Au4Zn in R-3m, (10-11) surface, 10.0 Å film by HSE06 (remark: doubtful: it includes the strain energy of another functional's geometry) => E<sub>surf</sub> 0.92 J m⁻²
Mg<sub>2</sub>LaZn<sub>2</sub> intermetallic in I4/mmm, (100) surface, t<sub>film</sub> = 4.3 Å by r2SCAN => E<sub>surf</sub> 0.98 J m⁻²
V4CrCo in P4/mmm, (110) surface, 4.1 Å film by r2SCAN => E<sub>surf</sub> 2.89 J m⁻²
Hf<sub>2</sub>Pt<sub>2</sub>AlSb (hafnium platinum aluminum antimonide) in I-42d, (110) surface, t<sub>film</sub> = 4.4 Å by vdW-DF-cx (remark: doubtful: it includes the strain energy of another functional's geometry) => E<sub>surf</sub> 2.05 J m⁻²
Zr<sub>2</sub>AlSi<sub>2</sub> (zirconium aluminum silicide) in Immm, (100) surface, t<sub>film</sub> = 5.8 Å by PET-OMAD-S (machine-learned potential) => E<sub>surf</sub> 1.85 J m⁻²
VOF in Pnma, (100) surface, 10.5 Å film by HSE06 => E<sub>surf</sub> 0.75 J m⁻²
CuAuO<sub>2</sub> (copper gold oxide) in P6<sub>3</sub>/mmc, (10-10) surface, t<sub>film</sub> = 7.7 Å by MACE-MPA-0 (machine-learned potential) => E<sub>surf</sub> 0.26 J m⁻²
V2Mo5 in C2/m, (001) surface, 13.6 Å film by PBEsol => E<sub>surf</sub> 3.57 J m⁻²
PdAsO<sub>4</sub> (110) in I4<sub>1</sub>md, t<sub>film</sub> = 4.6 Å by PBEsol => E<sub>surf</sub> 0.57 J m⁻²
Sc3ZnGa3Ge2 in P-62m, (10-10) surface, 17.6 Å film by BEEF-vdW (remark: doubtful: it includes the strain energy of another functional's geometry) => E<sub>surf</sub> 0.95 J m⁻²
MnFe<sub>3</sub>PtNi<sub>3</sub> intermetallic in P4mm, (110) surface, t<sub>film</sub> = 9.2 Å by WC (remark: doubtful: it includes the strain energy of another functional's geometry) => E<sub>surf</sub> 2.55 J m⁻²
LaRuPdSi<sub>2</sub> (lanthanum ruthenium palladium silicide) in I-4m2, (100) surface, t<sub>film</sub> = 8.2 Å by r2SCAN => E<sub>surf</sub> 1.57 J m⁻²
Nb<sub>4</sub>CoAs (niobium cobalt arsenide) in P4/mcc, (101) surface, t<sub>film</sub> = 3.9 Å by r2SCAN => E<sub>surf</sub> 2.05 J m⁻²
Ti<sub>2</sub>Nb<sub>2</sub>In intermetallic in C2/m, (010) surface, t<sub>film</sub> = 11.1 Å by HSE12s (remark: doubtful: it includes the strain energy of another functional's geometry) => E<sub>surf</sub> 2.06 J m⁻²
InAl2P3 in Cc, (010) surface, 17.8 Å film by rVV10 (remark: doubtful: it includes the strain energy of another functional's geometry) => E<sub>surf</sub> 0.95 J m⁻²
Hf<sub>5</sub>C<sub>4</sub>N (001) in I4/m, t<sub>film</sub> = 4.6 Å by HSE06 (remark: doubtful: it includes the strain energy of another functional's geometry) => E<sub>surf</sub> 1.96 J m⁻²